Task: estimate the ωB97M-V//PBE0-D3(BJ) result for the gas-phase reaction RhCp(C2Me2)(CO) → RhCp(C2Me2) + CO (C2Me2: 2-butyne) (remark: not checked against measurements).
Answer: bond dissociation enthalpy at 298 K 112.7 kJ/mol, Gibbs free energy change of the reaction at 298 K and 1 bar 66 kJ/mol, Gibbs free energy change of the reaction at 500 K and 1 bar 35 kJ/mol and Gibbs free energy change of the reaction at 700 K and 1 bar 6 kJ/mol

Task: estimate the CCSD(T)//PBE0-D3(BJ) result for the gas-phase reaction SeMe(tBu) → SeMe + tBu.
Answer: bond dissociation enthalpy at 298 K 252.9 kJ/mol

Q: What does ωB97M-V//PBE0-D3(BJ) give for the gas-phase reaction Y(NMe2)3 → Y(NMe2)2 + NMe2 (remark: not checked against measurements)?
A: The bond dissociation enthalpy at 298 K is 347.8 kJ/mol, the Gibbs free energy change of the reaction at 298 K and 1 bar is 293 kJ/mol, the Gibbs free energy change of the reaction at 500 K and 1 bar is 254 kJ/mol and the Gibbs free energy change of the reaction at 700 K and 1 bar is 216 kJ/mol.

Q: What does r²SCAN-D4//PBE0-D3(BJ) give for the gas-phase reaction CrBr3 → CrBr2 + Br?
A: The bond dissociation enthalpy at 298 K is 257.7 kJ/mol.

Task: estimate the ωB97M(2)//PBE0-D3(BJ) result for the gas-phase reaction SiBr3 → SiBr2 + Br.
Answer: bond dissociation enthalpy at 298 K 204.2 kJ/mol

Task: estimate the ωB97M-V//PBE0-D3(BJ) result for the gas-phase reaction SnMe3(SiH3) → SnMe2(SiH3) + Me.
Answer: bond dissociation enthalpy at 298 K 285.4 kJ/mol, Gibbs free energy change of the reaction at 298 K and 1 bar 236 kJ/mol, Gibbs free energy change of the reaction at 500 K and 1 bar 202 kJ/mol and Gibbs free energy change of the reaction at 700 K and 1 bar 168 kJ/mol

Q: What does r²SCAN-D4//PBE0-D3(BJ) give for the gas-phase reaction W(CO)5(PH3) → W(CO)5 + PH3 (remark: this method missed its lab check)?
A: The bond dissociation enthalpy at 298 K is 159.3 kJ/mol.

Q: What does PBE0-D3(BJ) give for the gas-phase reaction WF5 → WF4 + F?
A: The bond dissociation enthalpy at 298 K is 453.0 kJ/mol and the ΔS_rxn at 298 K and 1 bar is 116 J/(mol K).

Q: What does CCSD(T)//PBE0-D3(BJ) give for the gas-phase reaction YCp2(OtBu) → YCp2 + OtBu (remark: not checked against measurements; the program warned about an electronic state)?
A: The bond dissociation enthalpy at 298 K is 499.6 kJ/mol.

Task: estimate the PBE0-D3(BJ) result for the gas-phase reaction IrCp(CO)(NCMe) → IrCp(NCMe) + CO (NCMe: acetonitrile) (remark: not checked against measurements).
Answer: bond dissociation enthalpy at 298 K 281.3 kJ/mol and ΔS_rxn at 298 K and 1 bar 171 J/(mol K)

Task: estimate the r²SCAN-D4//PBE0-D3(BJ) result for the gas-phase reaction AlF3(PH3) → AlF3 + PH3 (remark: this method missed its lab check).
Answer: bond dissociation enthalpy at 298 K 87.0 kJ/mol

Q: What does CCSD(T)//PBE0-D3(BJ) give for the gas-phase reaction InBr3(thf) → InBr3 + THF (thf: tetrahydrofuran)?
A: The bond dissociation enthalpy at 298 K is 108.5 kJ/mol.

Q: What does r²SCAN-D4//PBE0-D3(BJ) give for the gas-phase reaction Mo(CO)5 → Mo(CO)4 + CO (remark: this method missed its lab check)?
A: The bond dissociation enthalpy at 298 K is 167.2 kJ/mol.

Q: What does PBE0-D3(BJ) give for the gas-phase reaction Mo(OtBu)6 → Mo(OtBu)5 + OtBu (remark: not checked against measurements)?
A: The bond dissociation enthalpy at 298 K is 188.1 kJ/mol and the ΔS_rxn at 298 K and 1 bar is 223 J/(mol K).

Task: estimate the PBE0-D3(BJ) result for the gas-phase reaction Ti(OMe)4(PMe3) → Ti(OMe)4 + PMe3 (remark: not checked against measurements).
Answer: bond dissociation enthalpy at 298 K 38.0 kJ/mol and ΔS_rxn at 298 K and 1 bar 167 J/(mol K)

Q: What does CCSD(T)//PBE0-D3(BJ) give for the gas-phase reaction NbOCl3 → NbOCl2 + Cl (remark: not checked against measurements)?
A: The bond dissociation enthalpy at 298 K is 428.3 kJ/mol.

Task: estimate the ωB97M(2)//PBE0-D3(BJ) result for the gas-phase reaction Fe(CO)4(py) → Fe(CO)4 + pyridine (py: pyridine) (remark: this method missed its lab check; far from the other functionals; a ground state's spin is unsure).
Answer: bond dissociation enthalpy at 298 K 199.6 kJ/mol

Q: What does PBE0-D3(BJ) give for the gas-phase reaction Sr(tfac)2 → Sr(tfac) + tfac (tfac: trifluoroacetylacetonato) (remark: not checked against measurements)?
A: The bond dissociation enthalpy at 298 K is 499.4 kJ/mol and the ΔS_rxn at 298 K and 1 bar is 198 J/(mol K).

Task: estimate the ωB97M(2)//PBE0-D3(BJ) result for the gas-phase reaction Sn(NMe2) → Sn + NMe2 (remark: not checked against measurements; spin-orbit coupling is treated only roughly).
Answer: bond dissociation enthalpy at 298 K 239.5 kJ/mol

Task: estimate the PBE0-D3(BJ) result for the gas-phase reaction Ga(NH2)3 → Ga(NH2)2 + NH2 (remark: not checked against measurements).
Answer: bond dissociation enthalpy at 298 K 361.3 kJ/mol and ΔS_rxn at 298 K and 1 bar 169 J/(mol K)

Task: estimate the PBE0-D3(BJ) result for the gas-phase reaction Al(CF3)Cl2 → AlCl2 + CF3 (remark: not checked against measurements).
Answer: bond dissociation enthalpy at 298 K 293.7 kJ/mol and ΔS_rxn at 298 K and 1 bar 160 J/(mol K)

Q: What does ωB97M-V//PBE0-D3(BJ) give for the gas-phase reaction GeCl3(OCH2CF3) → GeCl3 + OCH2CF3 (remark: not checked against measurements)?
A: The bond dissociation enthalpy at 298 K is 349.9 kJ/mol, the Gibbs free energy change of the reaction at 298 K and 1 bar is 292 kJ/mol, the Gibbs free energy change of the reaction at 500 K and 1 bar is 251 kJ/mol and the Gibbs free energy change of the reaction at 700 K and 1 bar is 209 kJ/mol.

Q: What does CCSD(T)//PBE0-D3(BJ) give for the gas-phase reaction TeH(iBu) → TeH + iBu (remark: spin-orbit coupling is treated only roughly)?
A: The bond dissociation enthalpy at 298 K is 220.2 kJ/mol.

Q: What does r²SCAN-D4//PBE0-D3(BJ) give for the gas-phase reaction GeMe3(OtBu) → GeMe2(OtBu) + Me?
A: The bond dissociation enthalpy at 298 K is 303.1 kJ/mol.